First-principles data

When a (10$\bar{1}$0)-oriented film of PbCuY (around 8 angstroms thick, outermost copper swapped out for gold) is calculated with HSE06, the calculated VBM–CBM gap is 0.0 eV.